1. dissociation of adsorbed CH3C(C)CH2 into adsorbed CH3C(C)CH and H on Ru(0001): optB88-vdW//rev-vdW-DF2 (remark: not checked against measurements) reaction energy (each species adsorbed separately) -0.20 eV